DFT results

PdAl2 (space group #189) by optPBE-vdW → electronic DOS in a window of about ±0.2 eV centered on the Fermi energy 0.357 states/eV per atom, relative total energy (Fm-3m phase taken as zero) 64.38 meV atom⁻¹